Y2CClF (No. 156); r²SCAN+rVV10; energy above the convex hull 18 meV atom⁻¹; cohesive energy 6.01 eV per atom; mass density 4.53 g cm⁻³
LuBiB2O6 (No. 148); r2SCAN meta-GGA; energy above the convex hull 11 meV atom⁻¹; cohesive energy 6.25 eV per atom; mass density 6.88 g cm⁻³; spin-orbit-corrected formation energy per atom -2.592 eV per atom